Q: What does PET-MAD-S 1.6 (machine-learned potential) give for rhombohedral LaAlO3 (space group R-3c) (+2% biaxial strain in the (0001) plane)?
A: The ΔE vs. the undeformed cell is 10.92 meV per atom and the ⟨σ_∥⟩ (tension positive) is 7.822 GPa.

Task: estimate the PBE result for trigonal TaW2Mo2C5 (space group #156) (shear strain of +4.5% between the [1-100] and [0001] directions).
Answer: density of states within about 0.2 eV of the Fermi energy 0.290 states/eV per atom, ΔE vs. the undeformed cell 15.74 meV per atom and τ 10.33 GPa